DFT results

- C₉H₉ClO₃ (P2₁), P = 1.5 GPa: r2SCAN directional harmonic mean hole mass ⟨1/m_h*⟩⁻¹ 2.095 m_e